crystal & symmetry & observed & method & remark & result \\
\hline
Ga$_{0.875}$Al$_{0.125}$As/Ga$_{0.875}$In$_{0.125}$As heterojunction, coherently strained to (001)-oriented GaAs & - & - & HSE06 + SOC & - & E$_{c}$(Ga0.875In0.125As) - E$_{c}$(Ga0.875Al0.125As) -0.216 eV; E$_{v}$(Ga0.875Al0.125As) - E$_{v}$(Ga0.875In0.125As) -0.134 eV; computed energy gap of Ga0.875Al0.125As 1.44 eV; computed energy gap of Ga0.875In0.125As 1.09 eV \\
Y$_{3}$Ge$_{5}$/ZnSe(001) stack & - & - & r2SCAN & - & interfacial energy σ -0.961 J/m² \\
Zr/Ge(111) stack & - & - & r2SCAN with HSE06 band edges & - & n-type barrier height 0.486 eV; p-type barrier height 0.166 eV \\
ScRh$_{3}$(111) deposited on CaS(100), lattice match 2 & - & - & r2SCAN+rVV10 & this method failed a lab check: work of separation & interface separation energy 1.37 J/m² \\
Ca$_{2}$PbTiO$_{6}$ (calcium lead titanium oxide) & P2$_{1}$/c, monoclinic & - & r2SCAN & - & magnetic moment per atom 0.00 μB per atom \\
NaCl(100) deposited on trigonal Pr$_{2}$O$_{3}$(0001) & - & - & r2SCAN+rVV10 & - & interface separation energy 0.376 J/m²; shortest film–substrate distance 2.40 Å; interface dipole -0.542 eV \\
HfS$_{2}$(0001)/HfSe$_{3}$(001) & - & - & r2SCAN+rVV10 with HSE06 band edges & - & E$_{v}$(HfS$_{2}$) - E$_{v}$(HfSe$_{3}$) -1.20 eV; E$_{c}$(HfS$_{2}$) - E$_{c}$(HfSe$_{3}$) -0.178 eV \\
L12 AlCu$_{3}$ & - & - & r2SCAN & - & volume per atom 12.1 Å3/atom \\
MgO(100) deposited on ZnSnAs$_{2}$(100) & - & - & r2SCAN+rVV10 & - & interface separation energy 0.570 J/m²; shortest film–substrate distance 2.15 Å; interface dipole -1.14 eV \\
MnIr(110)/rhombohedral Al$_{2}$O$_{3}$(11$\bar{2}$3) & - & - & r2SCAN+rVV10 with HSE06 band edges & this method failed a lab check: a barrier's change between two metals on one substrate & n-type barrier height 4.24 eV; p-type barrier height 3.96 eV \\
AgCl(100) deposited on Ba$_{3}$MgNb$_{2}$O$_{9}$(01$\bar{1}$1) & - & - & r2SCAN+rVV10 & - & interface separation energy 1.08 J/m²; shortest film–substrate distance 2.49 Å; interface dipole 0.893 eV \\
GaAs0.75Sb0.25/GaAs0.9375Sb0.0625 on AlAs0.875Sb0.125(001) & - & - & HSE06 + SOC & - & E$_{c}$(GaAs$_{0.9375}$Sb$_{0.0625}$) - E$_{c}$(GaAs$_{0.75}$Sb$_{0.25}$) -0.0820 eV; E$_{v}$(GaAs$_{0.75}$Sb$_{0.25}$) - E$_{v}$(GaAs$_{0.9375}$Sb$_{0.0625}$) 0.192 eV; computed energy gap of GaAs$_{0.75}$Sb$_{0.25}$ 0.887 eV; computed energy gap of GaAs$_{0.9375}$Sb$_{0.0625}$ 0.998 eV \\
NaBr(110) deposited on Ge$_{3}$N$_{4}$(10$\bar{1}$0) & - & - & r2SCAN+rVV10 & - & interface separation energy 1.03 J/m²; shortest film–substrate distance 2.30 Å; interface dipole -0.404 eV \\
monolayer MoTe2 on Pt(100) & - & - & r2SCAN+rVV10 with HSE06 band edges & this method failed a lab check: a barrier's change between two contacts, against spectra & n-type barrier height 0.814 eV; p-type barrier height 0.562 eV \\
Mg(0001) deposited on IrSi(101), lattice match 4 & - & - & r2SCAN+rVV10 & - & interface separation energy 2.57 J/m²; shortest film–substrate distance 2.62 Å; V$_{CPD}$ -1.35 eV \\
CaI$_{2}$(0001) deposited on Si$_{3}$Ge(110) [diamond structure (100)] & - & - & r2SCAN+rVV10 & - & interface separation energy 0.112 J/m²; shortest film–substrate distance 2.84 Å; interface dipole -0.568 eV \\
P63/mmc Ru(0001) on Fm-3m Ir(111) & - & - & r2SCAN+rVV10 & - & interface separation energy 6.31 J/m²; shortest film–substrate distance 2.66 Å; V$_{CPD}$ -0.512 eV \\
P4mm BaTiO3(110) on F-43m GaAs(110) & - & - & r2SCAN+rVV10 & - & interface separation energy 1.16 J/m²; shortest film–substrate distance 1.95 Å; interface dipole -1.54 eV \\
PtCoO$_{2}$(0001) deposited on LaSn$_{3}$(100) & - & - & r2SCAN+rVV10 & - & interface separation energy 4.54 J/m²; shortest film–substrate distance 2.53 Å; V$_{CPD}$ 0.709 eV \\
β-Al$_{0.5}$In$_{0.25}$Ga$_{1.25}$O$_{3}$/β-Al$_{1.5}$In$_{0.25}$Ga$_{0.25}$O$_{3}$ heterojunction, coherently strained to (001)-oriented β-Al$_{0.5}$Ga$_{1.5}$O$_{3}$ & - & - & a dielectric-dependent hybrid + SOC & this method failed a lab check: barrier for holes & E$_{v}$(β-Al$_{0.5}$In$_{0.25}$Ga$_{1.25}$O$_{3}$) - E$_{v}$(β-Al$_{1.5}$In$_{0.25}$Ga$_{0.25}$O$_{3}$) 0.350 eV \\
CaI$_{2}$(0001)/Se(10$\bar{1}$0) & - & - & r2SCAN+rVV10 with HSE06 band edges & - & E$_{v}$(CaI$_{2}$) - E$_{v}$(Se) -1.40 eV; E$_{c}$(CaI$_{2}$) - E$_{c}$(Se) 1.30 eV \\
HfSe$_{2}$(0001) deposited on GaSe(0001) [P6$_{3}$/mmc] & - & - & r2SCAN+rVV10 & - & interface separation energy 0.287 J/m²; shortest film–substrate distance 3.86 Å; interface dipole 0.0521 eV \\
P42/mnm TiO2(100) on I4/mmm Ba2ZrO4(001) & - & - & r2SCAN+rVV10 & - & interface separation energy 0.428 J/m²; shortest film–substrate distance 2.95 Å; interface dipole 1.36 eV \\
Fd-3m Si(110) on P31c Si3N4(10-10) & - & the interface of Si with Si3N4: conduction band offset 2 eV (Si3N4's edge is the higher); the interface of Si with Si3N4 (amorphous): valence band offset 1.8 eV (in size) & r2SCAN+rVV10 with HSE06 band edges & - & E$_{v}$(Si) - E$_{v}$(Si$_{3}$N$_{4}$) 1.64 eV; E$_{c}$(Si) - E$_{c}$(Si$_{3}$N$_{4}$) -3.39 eV \\